| compound | space group | method | mean distance from the Ba site to its first shell of neighbours [Å] |
|---|---|---|---|
| Sr2Ba2Mg2P2BiSb | Cm | PBEsol | 3.113 |